First-principles data

Task: estimate the r²SCAN result for Re2N (P-31m).
Answer: spin polarisation of the current, negative for the minority spin 0.00 %, lowest plasma frequency of any direction 4.99 eV, highest plasma frequency of any direction 5.36 eV, resistivity times mean free path 9.8 10⁻¹⁶ Ω m², resistivity times mean free path, along the best axis 8.9 10⁻¹⁶ Ω m² and resistivity times mean free path, along the worst axis 10.2 10⁻¹⁶ Ω m²

Task: estimate the Boltzmann equation in r²SCAN, with Li's mass set to 39 result for β-lithium arsenate (temperature: 300, mass of: Li, mass: 39.0).
Answer: share of the lattice thermal conductivity that is tunnelling between modes at 300 K by the Boltzmann equation in r2SCAN, with one element's mass changed 3.46 %, share of the heat-carrying phonons' scattering that is by four-phonon collisions at 300 K by the Boltzmann equation in r2SCAN, with one element's mass changed 5.8 %, free path beyond which half of the heat is carried at 300 K by the Boltzmann equation in r2SCAN, with one element's mass changed 53.5 nm, lattice thermal conductivity along a at 300 K by the Boltzmann equation in r2SCAN, with one element's mass changed 9.98 W/(m K), lattice thermal conductivity along b at 300 K by the Boltzmann equation in r2SCAN, with one element's mass changed 8.89 W/(m K) and lattice thermal conductivity along c at 300 K by the Boltzmann equation in r2SCAN, with one element's mass changed 12.44 W/(m K)

Task: estimate the r²SCAN+U result for CrO6SbTi (P42nm, no. 102).
Answer: shear modulus 115 GPa and Young's modulus 294 GPa

Q: What does r²SCAN+U give for BaCoO5Y2 (P21/c, no. 14)?
A: The magnetic moment is 0.00 μB/atom.

Task: estimate the r²SCAN+D4 result for Ac2Ga2Te (R-3m, no. 166).
Answer: volume 30.3 Å³/atom

Q: What does r²SCAN+U give for Br2Ni5O12S4 (P-1, no. 2)?
A: The formation energy is -1.21 eV/atom.

Task: estimate the r²SCAN result for the InNb3O9(010) surface (P21, no. 4) (remark: may be polar).
Answer: surface energy 0.99 J/m2

Q: What does r²SCAN give for NOSn2Sr6 (Fm-3m, no. 225)?
A: The magnetic moment is 0.00 μB/atom.

Q: What does r²SCAN give for Zr3Ni4As4 (Pm)?
A: The density is 7.57 g/cm³, the energy above competing phases is 40 meV/atom, the cohesive energy is 5.13 eV/atom and the states at Fermi level is 0.20 per eV per atom.

Task: estimate the r²SCANh result for Al2GeN4Zn (I-42m, no. 121).
Answer: theoretical least direct gap 4.19 eV, theoretical band gap with spin-orbit coupling 4.18 eV, density 4.77 g/cm³ and energy above competing phases 12 meV/atom

Task: estimate the r²SCAN, from the optical spectrum result for Pt2SnY (P63/mmc, no. 194).
Answer: plasma energy of the free electrons 4.79 eV

Q: What does r²SCAN give for BiNOU2 (I-4m2, no. 119)?
A: The largest atomic moment is 1.72 μB, the magnetisation is 0.47 T, the size of the spin polarisation at Fermi level is 88 % and the lead of parallel spins over the best other order is 18 meV per magnetic atom.

Q: What does r²SCAN+rVV10 give for La4ScTe5 (R-3m, no. 166)?
A: The volume is 31.9 Å³/atom.

Q: What does AMSET without the carriers' screening of phonons (r²SCAN's bands fitted to HSE06's, with spin-orbit coupling) give for BiZn2VO6 (P-1)?
A: The mobility of electrons at 900 K by AMSET is 0.0 cm²/(V s), the peak power factor with electrons at 900 K by AMSET is 1.3 μW/(cm K²), the Seebeck coefficient with 10¹⁹ electrons per cm³ at 900 K by AMSET is -603 μV/K, the peak figure of merit with electrons at 900 K for an assumed lattice is 0.11, the mobility of electrons at 900 K by AMSET along the second-best axis is 0.0 cm²/(V s) and the rate at which polar phonons scatter electrons in the pure crystal at 900 K is 1255.6 per ps.

Task: estimate the Meep, on r²SCAN result for In3Te2 (R-3m, no. 166).
Answer: wire-grid extinction ratio at 193 nm 12.3 dB and wire-grid transmittance at 193 nm 27 %

Q: What does r²SCAN give for N6Ti5Zn (C2/m, no. 12)?
A: The shear modulus is 179 GPa and the Young's modulus is 442 GPa.

Task: estimate the r²SCAN+rVV10 result for the ordered InAs0.5P0.5(112) surface (P-4m2, no. 115).
Answer: ionization potential 5.24 eV

Q: What does r²SCAN+rVV10 give for the SSeSi(100) surface (P21/c, no. 14)?
A: The ionization potential is 6.45 eV.

Q: What does the spin-polarised Bethe-Salpeter equation (on G0W0's levels from HSE06) give for Mg2CrO4 (Fd-3m)?
A: The energy of the lowest d-d exciton by the Bethe-Salpeter equation is 1.15 eV.

Q: What does r²SCAN+rVV10 give for Cs2SnTe5 (I4/mcm, no. 140)?
A: The magnetic moment is 0.00 μB/atom.

Task: estimate the r²SCAN result for Al3HfZr12 (P4/mmm, no. 123).
Answer: volume 21.6 Å³/atom

Q: What does Meep, on r²SCAN with the gap of HSE06 give for mullite-type Al4Bi2O9?
A: The wire-grid extinction ratio at 248 nm is 1.8 dB and the wire-grid transmittance at 248 nm is 94 %.

Q: What does r²SCAN+rVV10 give for the (112) surface of TlAsO4 (I41/a)?
A: The surface energy is 1.02 J/m2.

Task: estimate the r²SCAN result for IrKSe2 (R-3m, no. 166).
Answer: shear modulus 36 GPa and Young's modulus 91 GPa